Calculated properties

- Li₂Ag₈Pb₅Mg₅S₂₀ in No. 82: r2SCAN+rVV10 compression modulus 52 GPa
- barium thorium phosphide (BaThP₂) in No. 194: DFT-r2SCAN average volume per atom 29.9 Å³/atom
- thorium osmium antimonide (ThOs₄Sb₁₂) in No. 204: r2SCAN+rVV10 magnetic moment 0.00 μ_B/atom
- NaB4C2N3 in C2/c, neutral N vacancy, N-rich: DFT-r2SCAN formation enthalpy 7.03 eV
- thallium oxide (Tl₂O) in No. 71: DFT-HSE06 theoretical band gap E_g 0.74 eV
- titanium nitride (Ti₄N₃) in No. 214, dilute limit of Cu doping: DFT-r2SCAN dissolution energy of copper 2.76 eV, Cu solution enthalpy at saturation 2.79 eV, lattice volume change per dissolved copper atom -0.3 Å^3, solution enthalpy difference (at saturation minus from the element) 0.02 eV
- Sr₂LaCuNi₂Mo₂O₁₂ in No. 4: r2SCAN+U compression modulus 140 GPa
- NaSn₂I₄Br(001) surface in No. 63: DFT-r2SCAN γ_surf 0.09 J m⁻²
- sodium zirconium oxide (NaZr₂O₂) in No. 166: DFT-r2SCAN average volume per atom 14.8 Å³/atom
- sigma-phase W₂Re₃: DFT-r2SCAN formation energy from the elements 0.03 eV per atom
- Ba-Pt compound BaPt₅ in No. 191: RPBE (remark: on (30−31)) zero-charge potential calculated with the RPBE functional -0.95 V, RPBE electric double-layer capacitance 14.5 μF/cm²
- YAgCdF6 in P-6: DFT-r2SCAN calculated density 6.25 g cm⁻³, decomposition energy (negative if stable) 6 meV atom⁻¹, atomisation energy per atom 4.54 eV per atom
- nickel cobalt telluride (NiCoTe₄) in No. 10: DFT-r2SCAN compression modulus 59 GPa
- TlBO₃ in No. 15: DFT-HSE06 theoretical band gap E_g 2.57 eV
- Nb₂KrF₁₂ in No. 2: r2SCAN+rVV10 magnetic moment 0.00 μ_B/atom
- Ta2SbSe2 in P21/m: r2SCAN+rVV10 shear modulus 56 GPa, modulus of elasticity in tension 139 GPa